Compound, System, Functional, Remark, Result
polar orthorhombic (Pca21) Hf0.5Zr0.5O2, "(001) film at +1% biaxial strain, one quasi-random Hf16Zr16O64 cell", r2SCAN+rVV10, -, effective coordination number of hafnium 6.7; mean bond length at Hf sites 2.140 Å; effective coordination number of zirconium 6.7; mean bond length at Zr sites 2.152 Å; effective coordination number of oxygen 3.4; mean bond length at O sites 2.145 Å
amorphous 2:1:1 indium-gallium-zinc oxide, "Ga atom (bonded to 4 O; 3.32 Å from the defect) at interstitial H (charge -1; as H on metal; nearest metals In at 1.9 Å, In at 2.0 Å, Ga at 3.2 Å, Ga at 3.3 Å and In at 3.3 Å)", r2SCAN, such values missed their lab check; a learned potential made the glass; usually not the lowest form at this charge, C_Q(⁷¹Ga) -8.1 MHz; EFG asymmetry parameter η 0.58